Simulation summary

ωB97M-V//r2SCAN+rVV10 predicts that the reaction Si-H* + butanal → Si-(butanal·H)* on Si(100)-(2×1):H with one H per dimer atom (in-plane cell area 1.18 nm²) (remark: not checked against measurements) has an energy change of reaction from isolated reactants to adsorbed products of -1.88 eV.
DFT (PBEsol) gives Sc/Ta co-substituted Pca2₁ Hf0.5Zr0.5O2 (Sc on 3.12% of cation sites, Ta on 3.12% of cation sites) (0 GPa, one Hf15Zr15ScTaO64 quasirandom supercell, spatially uniform +P to −P switching, tetragonal pathway) (remark: the same calculation in r2SCAN+rVV10 missed its lab check; real films switch at far lower fields) an Ec (intrinsic, max. path slope, forward) of 14.1 MV/cm and an Ec,int from the path's maximum slope, backward direction of 14.4 MV/cm.